We ran HSE06 on HfSn2TiS8 (C2/m) (+1.2% biaxial strain in the (001) plane) and found that its calculated band-gap energy is 0.92 eV.

When In3Ga4SbAs6 (Cm) is calculated with r2SCAN-L, the calculated band-gap energy is 0.00 eV.

We ran PBEsol on TaNiGa intermetallic (P-62m) and found that its calculated band-gap energy is 0.00 eV.

In the lab, unstrained MgCu2SiS4 (orthorhombic, Pmn21) shows a band gap of 3.2 eV. When MgCu2SiS4 (Pmn21) (ε_biax = +1.5% in the (100) plane, all other strains zero) is calculated with HSE06, the calculated band-gap energy is 2.96 eV.